crystal, functional, remark, result
"O vacancy with one H inside, in amorphous InGaSnZnO of composition In:Ga:Sn:Zn = 2:1:1:2", HSE06, "a learned potential made the glass; not checked against measurements; leaves out levels buried in the valence band; some of its traps are shallow in r2SCAN, and may ionise in a larger cell", "σ_sites of the occupied KS defect level, charge -1 0.38 eV"
interstitial H in amorphous In2O3 (in cells of 150 atoms), HSE06, "a learned potential made the glass; not checked against measurements; leaves out levels buried in the valence band; some of its traps are shallow in r2SCAN, and may ionise in a larger cell", site standard deviation of the occupied KS defect level for hydroxyl plus two trapped electrons at charge -1 0.28 eV